When TiMoN₂ in R3̄m, no. 166 is calculated with PBE, the near-Fermi-level density of states (DOS, window half-width ≈ 0.2 eV) is 0.540 states/eV per atom and the average Fermi velocity is 5.381 10⁵ m/s.